When cubic K3Tc4O12 [Im-3m, no. 229] is calculated with r2SCAN+rVV10, the incompressibility is 219 GPa. When tetragonal SnGeSi2 [I-42d, no. 122] is calculated with r2SCAN, the incompressibility is 73 GPa. When Tl5SrTiNbSe8 [Pc] is calculated with r2SCAN+rVV10, the incompressibility is 21 GPa. We ran r2SCAN+rVV10 on orthorhombic GeSi2S6 [Fdd2, no. 43] and found that its incompressibility is 25 GPa. When ZrOsTe [F-43m] is calculated with r2SCAN+rVV10, the incompressibility is 166 GPa. When orthorhombic Hf2TiPt3Zn3 [Pnma, no. 62] is calculated with r2SCAN, the incompressibility is 148 GPa. We ran r2SCAN on cubic Nb6InAl [Pm-3, no. 200] and found that its incompressibility is 163 GPa. When LiAgS [R-3m] is calculated with r2SCAN+D4, the incompressibility is 56 GPa. When W3NiB3 [Cmcm] is calculated with r2SCAN, the incompressibility is 352 GPa. We ran r2SCAN+rVV10 on orthorhombic LiSrSb [Pnma, no. 62] and found that its incompressibility is 37 GPa. We ran r2SCAN on monoclinic Mn2GeSi [P2_1, no. 4] and found that its incompressibility is 142 GPa. When rhombohedral HgGa2Se2 [R-3m, no. 166] is calculated with r2SCAN+rVV10, the incompressibility is 27 GPa. When tetragonal Ba4Fe4O11 [I4/mmm, no. 139] is calculated with r2SCAN, the incompressibility is 121 GPa. We ran r2SCAN on tetragonal DyPdCuSi2 [I-4m2, no. 119] and found that its incompressibility is 137 GPa. When monoclinic KSrBiTeO6 [Pc, no. 7] is calculated with r2SCAN, the incompressibility is 124 GPa. We ran r2SCAN on ZnSc8Ti9N18 [C2/m] and found that its incompressibility is 250 GPa.